Computed values

crystal & symmetry & case & functional & remark & result \\
\hline
cubic Al2Ti & Fm-3m & - & DFT-PBEsol & - & average DOS within approximately ±0.2 eV of the Fermi level 0.650 states/eV per atom; avg. Fermi velocity vF 4.344 10⁵ m/s \\
SrZn2N2 & P2/m & +0.8% uniaxial strain along [100] & rev-vdW-DF2 & - & average DOS within approximately ±0.2 eV of the Fermi level 0.212 states/eV per atom; energy difference ΔE with respect to the unstrained lattice 0.345 meV/atom; uniaxial stress (+ tensile, − compressive) 0.719 GPa \\
CrCoS2Cl2 & - & two-dimensional structure & PBEsol+U & doubtful & average DOS within approximately ±0.2 eV of the Fermi level 0.257 states/eV per atom; DOS spin polarization near EF 99.66 % \\
Ru & Fm-3m & - & DFT-PBE & - & average DOS within approximately ±0.2 eV of the Fermi level 1.028 states/eV per atom; avg. Fermi velocity vF 7.091 10⁵ m/s \\